Calculated properties

At the r2SCAN+rVV10 level, 3C-Ag(100) grown on cubic BaZrO$_{3}$(100) (remark: this method failed a lab check: work of separation) shows a work of separation of 1.11 J/m².
At the r2SCAN+rVV10 with HSE06 band edges level, TiSi$_{2}$(111) (Fddd) deposited on tetragonal TmOI(001) (remark: this method failed a lab check: a barrier's change between two metals on one substrate; 4f levels left out) shows an electron barrier of 1.84 eV and a hole barrier of 2.17 eV.
According to r2SCAN+rVV10, tetragonal Pt$_{2}$Si(101) grown on orthorhombic CrB(010) has a work of separation of 3.56 J/m², a shortest distance across of 2.21 Å and a contact potential of 0.765 eV.
At the r2SCAN meta-GGA level, RuZrGe in Ima2, no. 46 shows a net moment of 0.0 μB/atom.
According to r2SCAN+rVV10, B2 NdHg(110) grown on cubic FeSi(110) has a shortest distance across of 2.67 Å and an interface dipole of -1.83 eV.
At the r2SCAN meta-GGA level, SbSc deposited on a-HfO$_{2}$ (remark: a learned potential made the glass; this method failed a lab check: effective work function on HfO₂) shows an effective work function of 3.31 eV.
At the r2SCAN+rVV10 with HSE06 band edges level, Fm-3m BaF2(111) on P-3m1 ZrSe2(0001) shows a valence offset (film less substrate) of -3.12 eV and a conduction offset (film less substrate) of 4.87 eV.
According to r2SCAN+rVV10, face-centered cubic Al(111) grown on monoclinic Cu$_{2}$SiS$_{3}$(010) (remark: this method failed a lab check: work of separation) has a work of separation of 0.919 J/m².
According to r2SCAN+rVV10, trigonal La$_{2}$O$_{2}$S(01-11) grown on cubic Si(110), coincidence cell 2 has a work of separation of 1.50 J/m², a shortest distance across of 1.69 Å and an interface dipole of -1.95 eV.
According to r2SCAN+rVV10 with HSE06 band edges, Pm-3m ThTe(110) on P212121 Ag2SiO3(001) (remark: this method failed a lab check: a barrier's change between two metals on one substrate) has an electron barrier of 0.166 eV and a hole barrier of 1.85 eV.
At the r2SCAN+rVV10 with HSE06 band edges level, I41md NbP(001) on C2/m In2Ge2O7(010) (remark: this method failed a lab check: a barrier's change between two metals on one substrate) shows an electron barrier of 0.0134 eV and a hole barrier of 3.86 eV.
At the r2SCAN+rVV10 level, Fdd2 Sr3P4(110) on Pmc21 AlInN2(100) [wurtzite (11-20)] shows a work of separation of 1.49 J/m², a shortest distance across of 1.76 Å and an interface dipole of -1.01 eV.
At the r2SCAN+rVV10 level, cubic NaCl(100) grown on cubic CsPbCl$_{3}$(100) shows a work of separation of 0.359 J/m², a shortest distance across of 2.94 Å and an interface dipole of -0.130 eV.
At the r2SCAN+rVV10 level, cubic KMnF$_{3}$(100) grown on cubic Ge(100) shows a work of separation of 0.602 J/m², a shortest distance across of 2.01 Å and an interface dipole of -1.45 eV.
At the r2SCAN+rVV10 level, I-42d ZnSnAs2(100) on F-43m InP(100), fit 2 shows a work of separation of 1.98 J/m², a shortest distance across of 2.36 Å and an interface dipole of -0.196 eV.
At the r2SCAN+rVV10 with HSE06 band edges level, cubic YN(100)/cubic BaSnO$_{3}$(110) shows a valence offset (film less substrate) of 2.52 eV and a conduction offset (film less substrate) of 0.996 eV.
According to r2SCAN meta-GGA, a (021) slab of InFe$_{3}$ in Pmmn, no. 59 (remark: perhaps lowered by a distortion) has a surface energy of 1.4 J/m2.
At the r2SCAN+rVV10 with HSE06 band edges level, 3C-Ag(100) deposited on chalcopyrite-type ZnSnSb$_{2}$(100) (remark: this method failed a lab check: a barrier's change between two metals on one substrate) shows an electron barrier of 0.385 eV and a hole barrier of -0.0229 eV.
At the r2SCAN+rVV10 with HSE06 band edges level, cubic GaN(110)/tetragonal InGaSb$_{2}$(100) [zincblende (110)] shows a valence offset (film less substrate) of -2.07 eV and a conduction offset (film less substrate) of 0.819 eV.
According to r2SCAN+rVV10, 3C-Ag(110) grown on cubic ZrOS(110) has a shortest distance across of 2.48 Å and an interface dipole of -0.274 eV.
According to r2SCAN+rVV10 with HSE06 band edges, tetragonal CuAl$_{2}$(211) deposited on cubic LaN(100) (remark: this method failed a lab check: a barrier's change between two metals on one substrate) has an electron barrier of -0.436 eV and a hole barrier of 1.08 eV.
At the r2SCAN+rVV10 level, orthorhombic ZrPtGe(001) grown on monoclinic YNbO$_{4}$(22-1) (remark: this method failed a lab check: work of separation) shows a work of separation of 1.73 J/m².
At the r2SCAN+rVV10 with HSE06 band edges level, body-centered cubic Nb(110) deposited on orthorhombic YBO$_{3}$(100) (remark: this method failed a lab check: a barrier's change between two metals on one substrate) shows an electron barrier of 2.35 eV and a hole barrier of 4.77 eV.
According to r2SCAN meta-GGA, Ir$_{5}$Mg$_{2}$GeB$_{2}$ in P4/mbm, no. 127 has a shear modulus of 114 GPa and a Young's modulus of 296 GPa.